monoclinic Ta2Nb2C5 (#8); mBEEF; density of states within about 0.4 eV of the Fermi level: 0.357 states/eV per atom
MnPdO4, Cl substituting for O (Cl_O) (next to 2 Mn and 1 Pd) in a sheet, 1 in 24; HSEsol (remark: not the ground state); computed widest gap near the Fermi level: 1.730 eV; computed gap between filled and empty levels: 1.091 eV; net spin moment of the cell: 17 μB; largest spin moment on one atom: 2.837 μB
(110) monoclinic AgGaOS surface (#14), 9.2 Å film; revTPSS (remark: doubtful: it includes the strain energy of another functional's geometry); surface energy: 0.29 J/m²
Hf5Fe4Zn (P4/mmm), (110) surface, 8.8 Å film; r²SCAN; surface energy: 2.34 J/m²
(100) tetragonal Mg5Sc3 surface (#139), 5.0 Å film; r²SCAN; density of states within about 0.2 eV of the Fermi level: 1.029 states/eV per atom
AgBC4N4 (P-43m), Zr substituting for Ag, 1 in 4; r2SCAN+rVV10 (remark: doubtful: the run may have ended in a false, metastable or unconverged electronic or spin state); computed gap between filled and empty levels: 0.000 eV
(100) triclinic Pd13Sn2 surface (#2), 9.0 Å film; r²SCAN; mean distance to the nearest neighbour: 2.697 Å; distance between the film's outermost nuclei: 7.915 Å; shortest distance between two atoms: 2.612 Å
orthorhombic CoNi3Cu2Al6 (#38), neutral vacant Ni site (Va_Ni) (site 3 of 3), 24-atom cell; r²SCAN; density of states within about 0.4 eV of the Fermi level: 0.390 states/eV per atom
(110) tetragonal V3PdCu surface (#107), 8.5 Å film; HSE06; work function: 4.58 eV
tetragonal YbBi2O4I (#123), neutral vacant Bi site (Va_Bi), 32-atom cell, from the pure elements; PBEsol+D3(BJ) (remark: doubtful: it includes the strain energy of another functional's geometry); formation energy: 7.81 eV
(11-20) rhombohedral BaMgCu2 surface (#166), 4.5 Å film; HSE06 (remark: doubtful); density of states within about 0.2 eV of the Fermi level: 0.332 states/eV per atom
(110) tetragonal Pb4SnS5 surface (#87), 19.7 Å film; HSE06; computed smallest direct gap: 0.894 eV